Calculated properties

amorphous SiO2 with 4.1 OH per nm², trichloro(cyclopentadienyl)hafnium adsorbed on a full inhibitor layer of acetic acid (bound by AcOH + OH* → C2H3O2* + H2O; 3.4 per nm²), 1.45 nm² cell / transition-state theory on optB88-vdW//r2SCAN+rVV10 (remark: not checked against measurements; one patch of a glass that a learned potential made; the slab has a lower form; with estimated vibrations) / Arrhenius activation energy of molecular desorption at 250 °C: 1.00 eV / common logarithm of k_des in s⁻¹ for the molecularly adsorbed species leaving intact at 150 °C: 7.6 / common logarithm of k_des in s⁻¹ for the molecularly adsorbed species leaving intact at 250 °C: 9.9 / common logarithm of k_des in s⁻¹ for the molecularly adsorbed species leaving intact at 350 °C: 11.4